pristine W(110), reaction Hf(NMe2)4 → C8H23HfN4* + H* (by C-H scission; Hf(NMe2)4 = tetrakis(dimethylamido)hafnium) at a full inhibitor layer of thiophene (bound by thiophene → C4H4S*; 2.7 per nm²), less one molecule per cell,, supercell area of 1.48 nm² / r2SCAN+rVV10 / atoms-in-molecules (AIM) charge of the reacting W atom at the transition state: 0.26 e / atoms-in-molecules (AIM) charge of the reacting C atom at the transition state: 0.30 e / atoms-in-molecules (AIM) charge of the reacting H atom at the transition state: -0.27 e